Q: What does DFT-r2SCAN give for Hf2Zr4Pb2SnC4 (space group P3m1)?
A: The crystallographic density D_x is 9.61 g/cm^3, the energy above the lowest-energy combination of other phases is 35 meV per atom, the atomization energy per atom is 6.57 eV per atom and the D(E_F) is 0.27 per eV per atom.

Task: estimate the DFT-r2SCAN result for ScCo4B4 (space group P42/nmc).
Answer: E_f -0.44 eV per atom

Q: What does DFT-r2SCAN give for GdCu18In9Ga8O36 (space group P-3m1)?
A: The energy above the lowest-energy combination of other phases is 79 meV per atom.

Task: estimate the DFT-r2SCAN result for a (10-14) slab of UZrC2 (space group R-3m).
Answer: non-dissociative NH3 adsorption energy with the r2SCAN functional -0.71 eV